Simulation summary

isolated Mo adatom on O-terminated TiN(111) (a full O monolayer in place of the next N layer), unreacted with the surface | PBEsol (remark: the same calculation in r2SCAN+rVV10 missed its lab check; an idealized termination) | binding energy against the free atom (positive if bound) 3.99 eV
MoSi2-type Au2Al (space group I4/mmm), r2SCAN structure | PBEsol (remark: the lattice has imaginary phonons at 295 K in one or more functionals) | ballistic conductance per area (across the (001) plane) 0.585 ×10¹⁵ S/m² | ballistic conductance per area (across the (100) plane) 0.723 ×10¹⁵ S/m² | ballistic conductance per area (across the (110) plane) 0.729 ×10¹⁵ S/m² | ballistic conductance per area (across the (101) plane) 0.702 ×10¹⁵ S/m² | ballistic conductance per area (across the (111) plane) 0.720 ×10¹⁵ S/m²
AuAl2 (space group Fm-3m), interstitial O, under 1 bar each of H2O and H2, if no compound forms | r²SCAN (remark: not checked against measurements) | log10 of the solubility in O atoms per host atom (100 °C) -7.1 | log10 of the solubility in O atoms per host atom (400 °C) -4.3 | log10 of the solubility in O atoms per host atom (800 °C) -2.9
HfZrO4 (space group Pc), Sr on Hf's site next to interstitial H, polar orthorhombic phase, Hf and Zr in alternate (001) planes, charge -3, C1 symmetry, local vibrational mode: the 3rd highest of 3 | r²SCAN | share of the mode's kinetic energy (on the defect's H) 0.93 | share of the mode's kinetic energy (on an O 2.21 Å from the defect's H) 0.02 | share of the mode's kinetic energy (on an O 2.28 Å from the defect's H) 0.02
In-Ga-O in the amorphous phase (In:Ga at. ratio 3:1), O atom (bonded to 2 In and 1 Ga; to 3 In and 1 Ga without the defect; 2.92 Å from the defect) at interstitial H (charge +1; as a hydroxyl; nearest metals In at 2.4 Å, Ga at 2.7 Å, In at 2.7 Å, In at 2.8 Å and In at 2.9 Å) | r²SCAN (remark: such values missed their lab check; a learned potential made the glass) | quadrupole coupling C_Q of ¹⁷O 2.99 MHz | field-gradient asymmetry η 0.79
amorphous In2O3, O atom (bonded to 3 In; 3.92 Å from the defect) at interstitial H (charge -1; as H on metal; nearest metals In at 2.0 Å, In at 2.0 Å, In at 2.6 Å, In at 2.8 Å and In at 3.4 Å) | r²SCAN (remark: not checked against measurements; a learned potential made the glass; usually not the lowest form at this charge; without the cell's charged background, about 0.2 eV higher per unit of positive charge; with the core hole its sign may differ) | initial-state O 1s binding-energy shift (relative to its element's mean in the defect-free film) -0.05 eV | initial-state O 1s binding-energy shift (relative to the same atom without the defect) -0.03 eV
Si(001)-(2×1):Cl, reaction C (second layer) + Si (top layer) → C (top layer) + Si (second layer) (direct exchange between the top two layers; the two bonded atoms swap places directly, with no adatom or vacancy to help), 2.36 nm² cell | RPBE//r2SCAN+rVV10 (remark: not checked against measurements) | reaction energy 1.21 eV
1,5-cyclooctadiene (cod) adlayer on Pt(111), 1.29 nm² cell, cod: 1,5-cyclooctadiene | r2SCAN+rVV10//rev-vdW-DF2 (remark: not checked against measurements; a forced packing, past saturation) | mean adsorption energy per adsorbate (negative if bound) (3.9 per nm²) -1.56 eV | mean adsorption energy per adsorbate (negative if bound) (4.7 per nm²) 0.00 eV
NO adsorbed on the bare (0001) facet of Ti, coverage 0.84 per nm², intact | r2SCAN+rVV10 (remark: the slab's magnetism is unchecked; the slab's magnetism is probably much exaggerated; at best metastable, as a reacted form is lower in r2SCAN+rVV10; some Bader basins are ill defined) | net Bader charge on the adsorbate -1.77 e
aqueous-phase scission of the silicon–oxygen bond in Si(OSiH₃)(OH)F-OSiH₃ (a molecular model for SiO₂) by the F⁻ ion, 3 further explicit waters, etchant at 1 mol/L, associative path | ωB97M-V/C-PCM//B3LYP-D4 (remark: this method missed its lab check) | Gibbs energy barrier at 25 °C (largest rise from the reactants or any minimum reached first) 66.4 kJ/mol | log10 of the Eyring rate per bond in s⁻¹ (25 °C, 1 mol/L of etchant) 1.2
wurtzite Zn₀.₆₇Mg₀.₃₃O doped with Al (12.5% of cation sites), charge-compensated by cation vacancies (6.25% of cation sites), stress-free, one quasi-random Zn23Mg16Al6O48 cell, single domain | PBEsol (remark: not checked against measurements) | elastic constant C11 179 GPa | elastic constant C12 100 GPa | elastic constant C13 86 GPa | elastic constant C33 150 GPa | elastic constant C44 41 GPa
amorphous Ga2O3, O atom (bonded to 3 Ga; 3.00 Å from the defect) at interstitial H (charge +1; as a hydroxyl; nearest metals Ga at 2.3 Å, Ga at 2.4 Å, Ga at 2.4 Å, Ga at 2.8 Å and Ga at 3.0 Å) | r²SCAN (remark: such values missed their lab check; a learned potential made the glass) | quadrupole coupling C_Q of ¹⁷O 5.31 MHz | field-gradient asymmetry η 0.85
α-quartz SiO2 (space group P3221), Zn on Si's site, net spin 1 μB at charge +1 and 0 μB at charge 0, in a metastable form at charge +1 | HSE06 (remark: it has rearranged away from the named sites; the same atoms are lower as another defect) | transition level above valence band (+1/0) 0.80 eV | transition level below conduction band (+1/0) 7.02 eV
Sb/Ru(0001) (single adatom) | transition-state theory on RPBE with r2SCAN+rVV10's prefactor (remark: the same calculation in r2SCAN+rVV10 missed its lab check on barriers) | rate per path of hopping in the easiest direction (25 °C) 6e+09 s⁻¹ | rate per path of hopping in the easiest direction (100 °C) 1.9e+10 s⁻¹ | rate per path of hopping in the easiest direction (250 °C) 7.1e+10 s⁻¹
the gas-phase reaction SnH2(NMe2)2 → SnH(NMe2)2 + H | a collision-limit estimate on r2SCAN-D4//PBE0-D3(BJ) (remark: not checked against measurements) | log10 of an upper bound on the high-pressure rate constant in s⁻¹ (200 °C) -12.1 | log10 of an upper bound on the high-pressure rate constant in s⁻¹ (300 °C) -7.0 | log10 of an upper bound on the high-pressure rate constant in s⁻¹ (400 °C) -3.4
monoclinic (P21/c) Hf0.5Zr0.5O2 with Al on 6.25% of the cation sites and compensating vacancies on 1.56% of the O sites, clamped to the polar phase's (001) plane at +3% biaxial strain, in its own lowest orientation, one quasi-random Hf15Zr15Al2O63 cell | r2SCAN+rVV10 | volume per cation site 34.97 Å³ | mean in-plane stress (positive if tensile) 4.2 GPa
the gas-phase dissociative electron attachment e⁻ + GaCl2(OSiH3) → GaCl2 + SiH3O⁻ | PBE0-D3(BJ)//ωB97X-D3(BJ) (remark: not checked against measurements) | thermochemical threshold energy at 0 K 1.14 eV
gas-phase dissociative ionization e⁻ + SiMe2Cl → SiMe2 + Cl⁺ + 2 e⁻ | ωB97M-V//ωB97X-D3(BJ) (remark: not checked against measurements) | thermochemical threshold energy at 0 K 16.68 eV
the gas-phase reaction Ir(C5Me5)(chd) → Ir(C5Me5) + chd, chd: 1,3-cyclohexadiene | a collision-limit estimate on PBE0-D3(BJ) (remark: not checked against measurements) | log10 of an upper bound on the high-pressure rate constant in s⁻¹ (200 °C) -28.7 | log10 of an upper bound on the high-pressure rate constant in s⁻¹ (300 °C) -19.9 | log10 of an upper bound on the high-pressure rate constant in s⁻¹ (400 °C) -13.7
WOI₃ (space group No. 58) | optB88-vdW//rev-vdW-DF2 (remark: not checked against measurements; open d shells are described poorly without a U) | formation energy (from solid W and O₂ gas and I₂ gas) -1.0 eV per atom
alpha-phase Al₂O₃ with a clean exposed (0001) plane, ordered monolayer of the carboxylic acid C13H23F3O2 (R-COOH → RCOO* + H*, R = 12,12,12-trifluorododecyl, H* on a surface anion), 2.56 molecules per nm², 1 per cell | rev-vdW-DF2 (remark: this kind of calculation missed its lab check) | monolayer thickness (from the uncoated surface's top atom to the molecules', not counting H) 11.4 Å
O vacancy occupied by a single H atom in amorphous In-Ga-Zn-O (In:Ga:Zn = 3:2:1), charge -1, with H bonded to In at 1.94 Å, Ga at 2.05 Å, In at 2.29 Å, and 2.59 Å from the nearest O | r²SCAN (remark: a learned potential made the glass; this method's wavenumbers just missed their lab check) | highest harmonic wavenumber of H 1200 cm-1 | Bader charge of H -0.51 e
amorphous InGaZnO_x (In/Ga/Zn molar ratio 4/1/1), O atom (bonded to 3 In and 1 Zn at 2.06 to 2.29 Å), defect-free, quenched sample 2 | LAK on r2SCAN geometries (remark: such values missed their lab check; a learned potential made the glass) | quadrupole coupling C_Q of ¹⁷O -3.24 MHz
NiSi (space group No. 62), diffusion of interstitial Cl, at rest Cl takes a site of Si and pushes that atom out, in the slowest direction, along [100] | r2SCAN+rVV10 + harmonic transition-state theory on rescaled r2SCAN geometries and vibrations (remark: not checked against measurements; the small cell strains the interstitial, raising its energy; the small cell strains the saddle, raising its energy; one saddle of the network is mostly a move of host atoms, with an assumed prefactor; an unconverged hop may be higher; a lower path may have been missed; most of the impurity would be trapped at vacancies, so a measured diffusivity would be lower; reaching this path from the most stable site may cost more) | log10 of the diffusivity in m²/s (100 °C) -29.3 | log10 of the diffusivity in m²/s (400 °C) -19.3 | log10 of the diffusivity in m²/s (800 °C) -14.7 | activation energy of diffusion (Arrhenius slope at 400 °C) 1.65 eV | log10 of the diffusion prefactor D0 in m²/s (400 °C) -7.0
bare, unpassivated (110) RuAl, O atom (in C5CrO5; bonded to C, and to Ru of the surface; one of 2 alike) of reacted Cr(CO)6 (split into C5CrO5 (on Al and Ru) and CO (on Al and Ru)), coverage 1.00 per nm² | r2SCAN ΔSCF on r2SCAN+rVV10 geometries (remark: its lab check passed, but had no case like this; other products may be lower) | core-level O 1s binding energy (from the Fermi level, calibrated to one measured line) 530.74 eV
zinc-blende AlAs (space group F-43m), interstitial Si, charge +2 | HSE06 | on-site force constant of Si (in any direction) 4.7 eV/Å²
WSi₂ (space group No. 139), freestanding (101) thin film (t = 0.59 nm), 6 atomic layers, both faces Si-terminated and cut 0.99 Å above the next W layer, 300 K, current along [010] | PBEsol on rescaled r2SCAN geometries (remark: not checked against measurements) | ballistic conductance per width 6.81 G₀/nm | ballistic conductance per cross-sectional area 0.888 ×10¹⁵ S/m² | ratio to the bulk's ballistic conductance per area 6.54 | ratio to the bulk's conductivity (at the same constant relaxation time) 3.43
monoclinic HfO₂, Mo-for-Hf substitution (Mo(Hf)), net spin 2 μB at charge 0 and 3 μB at charge -1 | HISS (remark: the host also self-traps holes; such values missed their lab check) | emission width at 0 K (hole capture at charge -1) 0.53 eV
zinc blende Ge₀.₅Si₀.₅, As-for-Ge substitution (As(Ge)), with the pure elements as reservoirs | rev-vdW-DF2 with HSE06 band edges (remark: not checked against measurements) | formation energy with Fermi level in mid gap 0.35 eV | most stable charge with Fermi level in mid gap 1 e
Cu + Pd system (two neutral atoms in free space), lowest electronic state found, head-on collision, by centre-of-mass energy | scalar-relativistic ωB97M-V (remark: not checked against measurements) | distance of closest approach (at 1000 eV) 0.611 Å | distance of closest approach (at 3000 eV) 0.4402 Å
electron-impact dissociative attachment of MoOCl gas forming MoCl and O⁻ | ωB97M-V//ωB97X-D3(BJ) (remark: not checked against measurements; unsure, as CCSD(T) disagrees) | thermochemical threshold energy at 0 K 4.59 eV
one Hf atom replacing one Si atom 1.5 Å under the Si-terminated (111) face of CoSi₂ | RPBE on rescaled rev-vdW-DF2 geometries (remark: the same calculation in rev-vdW-DF2 missed its lab check on pure metals; the thin clean slab is slightly more stable with its upper planes slid) | substitution energy (Hf taken from solid Hf, Si returned to solid Si) 0.40 eV | segregation energy (from the like site 6.1 Å deep, negative if this site is favored) -0.02 eV